Simulation summary

| formula | symmetry | case | theory | remark | result | expt. |
|---|---|---|---|---|---|---|
| T′-lanthanum cuprate | - | +1% (001) biaxial strain | DFT (r2SCAN) | - | length of lattice vector a 4.031 Å; lattice constant c 12.54 Å; density 6.604 g/cm3; average nearest-neighbor distance 2.225 Å; shortest Cu–neighbor distance in the first coordination shell 2.016 Å; maximum distance from Cu to its first-shell neighbors 2.016 Å | unstrained La2CuO4 (Cmce): density = 7.03 g/cm³ (single crystal, annealed in N2); unstrained La2CuO4 (tetragonal K2NiF4 type, I4/mmm): a = 3.778, c = 13.093 Å |
| tetragonal LiCuHgSiS4 | I-4, No. 82 | - | HISS | doubtful | harmonic mean of the directional hole effective masses 2.099 m0 | - |
| Mg3ZnO4 | P-43m | - | hybrid DFT (HSE06) | - | calculated Eg 4.3 eV | - |
| tetragonal Al2AsSb | P-4m2, No. 115 | - | hybrid DFT (HSE06) | - | calculated minimum vertical band gap 1.354 eV; harmonic mean of the directional hole effective masses 0.222 m0; shear modulus (VRH average) 37.89 GPa; E_Hill 95.10 GPa; C11 121.9 GPa; C12 24.94 GPa | - |
| Ag2CuSbSe4 | I-42m | - | DFT (r2SCAN) | - | length of lattice vector a 5.750 Å; lattice constant c 12.47 Å; density 5.774 g/cm3; average nearest-neighbor distance 2.492 Å; avg. distance from Ag to its 4 NNs 2.633 Å | - |
| tetragonal Zn2SSe | I-42d, No. 122 | - | r²SCANh | - | calculated Eg 2.9 eV | - |
| trigonal LaPbSbO6 | P312, No. 149 | - | DFT-PBEsol | - | electron effective mass m* 0.49 m0 | - |
| orthorhombic RuCoAl | Cmcm, No. 63 | -1.6% (001) biaxial strain | hybrid DFT (HSE06) | - | density of states N(E) averaged over approximately EF ± 0.2 eV 0.308 states/eV per atom; spin polarization near EF -17.92 %; maximum atom-resolved spin moment 2.272 μB; total energy per atom referenced to zero strain 8.386 meV/atom; average in-plane stress (tensile positive) -6.564 GPa | - |
| tetragonal Y2RuAgC | P4/mmm, No. 123 | - | optB88-vdW | without LO-TO splitting | highest-frequency Γ mode without LO–TO splitting 720 1/cm | - |
| NaLi2TlI4 | Cmmm | - | DFT-PBEsol | doubtful: the cell and its end members may not have kept one structure | alloy formation enthalpy from the Cmmm parent compounds Na3TlI4 and Li3TlI4 31.78 meV/atom | - |
| rhombohedral Sn2AsI | R-3m, No. 166 | - | hybrid DFT (HSE06) | doubtful: it includes the strain energy of another functional's geometry | formation energy -0.2 eV atom⁻¹ | - |
| orthorhombic MoNiAl | Imma, No. 74 | - | optB86b-vdW | doubtful: it includes the strain energy of another functional's geometry | formation energy -0.3 eV atom⁻¹ | - |